First-principles data

Crystal; Symmetry; System; Theory; Remark; Result; measured
monoclinic Nb2Mo3S7Se3; Cm, #8; -; optB88-vdW; -; N(E) within ~0.4 eV of EF 0.277 states/eV per atom; -
tetragonal Ba2Ag4SnGe3; P-4m2, #115; neutral germanium self-interstitial (Ge_i), 30-atom cell; DFT-r2SCAN; -; N(E) within ~0.4 eV of EF 0.386 states/eV per atom; -
Mn5NiS8; I-4m2; -; HISS; -; largest local spin magnetic moment μ_spin 4.056 μB; -
monoclinic In6NP3As2; Pm, #6; lead-for-indium substitution (PbIn) (site 2 of 6), 1 in 12; optB88-vdW; doubtful: it includes the strain energy of another functional's geometry; ΔE_sub 1.0 eV; -
Ba2IrO6; Fm-3m; neutral Ba vacancy, 72-atom cell, from the pure elements; DFT-PBEsol; -; E_f 8.2 eV; -
Y3CoTe; P21/m; (010) surface, 3.9 Å film; PET-OMat-S (machine-learned potential); -; surface energy per unit area 0.9 J/m²; -
palmierite-type Ba3Nb2O8; R-3m; -; DFT-HSE06; -; "calculated largest Eg near the Fermi energy 6.149 eV; calculated occupied-unoccupied gap 6.149 eV"; -
trigonal Sc6O; P-31m, #162; neutral oxygen vacancy (VO), 28-atom cell, Sc-rich; DFT-r2SCAN; -; E_f 0.0 eV; -
monoclinic BaCaAl4O8; Pm, #6; -; DFT-r2SCAN; doubtful; average electron effective mass 1.38 m0; -
tetragonal Ba2CaCr2O6; I4/mmm, #139; neutral chromium vacancy (VCr), 44-atom cell; DFT-PBEsol; -; "total spin magnetic moment of the cell 18 μB; largest local spin magnetic moment μ_spin 2.297 μB"; -
triclinic In4Ga2N5As; P1, #1; -; DFT-HSE06; -; N(E) within ~0.4 eV of EF 0.059 states/eV per atom; -
monoclinic BeAs2; C2/c, #15; phosphorus-for-arsenic substitution (PAs) (site 2 of 5), 1 in 16; DFT-HSE06; -; "calculated largest Eg near the Fermi energy 1.069 eV; calculated occupied-unoccupied gap 1.069 eV"; -
scheelite-type SrMoO4; I41/a; As substituting for Mo, 1 in 4; optB88-vdW; -; "calculated largest Eg near the Fermi energy 3.493 eV; calculated occupied-unoccupied gap 0.000 eV"; -
rhombohedral Y2Hf2Ir3; R-3m, #166; (10-11) surface, 11.7 Å film; HISS; -; workfunction 3.1 eV; -
Hf2NbC3; I4/mmm; (001) surface, 20.4 Å film; LDA (VWN); doubtful: it includes the strain energy of another functional's geometry; surface energy per unit area 2.1 J/m²; -
La4Sc; -; (110)-oriented slab, about 8 Å thick ({100} on the underlying cubic axes), with Gd for the outermost La; HISS; -; workfunction 3.2 eV; -
monoclinic SrCuNiF6; C2, #5; (100) surface, 10.8 Å film; r2SCAN+rVV10; -; largest local spin magnetic moment μ_spin 1.751 μB; -
rhombohedral Mg4Au2In; R-3m, #166; (10-11) surface, 7.9 Å film; DFT-PBEsol; -; workfunction 3.5 eV; -
SrCu2O2; I41/amd; B-on-Cu substitution, 25% B substitution; DFT-HSE06; doubtful: the cell's symmetry or starting geometry may have kept it from a lower structure; "calculated largest Eg near the Fermi energy 0.384 eV; calculated occupied-unoccupied gap 0.384 eV"; undoped SrCu2O2 (tetragonal, I41/amd): band gap 3.3 eV (direct)
tetragonal Co4Cu; I4/m, #87; -; SevenNet-l3i5 (machine-learned potential); -; "shear modulus (VRH average) 73.85 GPa; Young's modulus E in the Hill approximation 198.2 GPa; elastic constant C11 282.7 GPa; elastic constant C12 152.0 GPa; elastic constant C13 186.3 GPa; elastic constant C33 264.4 GPa"; -
cubic SrIn5; F-43m, #216; neutral strontium vacancy (VSr), 24-atom cell; DFT-r2SCAN; doubtful; N(E) within ~0.4 eV of EF 0.468 states/eV per atom; -
trigonal WTi2S6; P-31m, #162; -; DFT (LDA); -; "N(E) within ~0.4 eV of EF 0.605 states/eV per atom; largest local spin magnetic moment μ_spin 0.000 μB"; -
γ′-TiCo3; -; antimony-for-cobalt substitution (SbCo), 1 in 24; DFT-r2SCAN; doubtful: the cells may differ in a second way, such as a distortion that only some of them made, so their differences needn't come from the stated change; "N(E) within ~0.4 eV of EF 0.672 states/eV per atom; DOS spin polarization near EF -73.38 %; total spin magnetic moment of the cell 17.48 μB; largest local spin magnetic moment μ_spin 1.774 μB"; -
orthorhombic copper metasilicate; Pmma, #51; phosphorus-for-copper substitution (PCu), 1 in 6; HSE06+D3(BJ); not the ground state; "calculated occupied-unoccupied gap 1.661 eV; total spin magnetic moment of the cell 4 μB; largest local spin magnetic moment μ_spin 0.782 μB"; -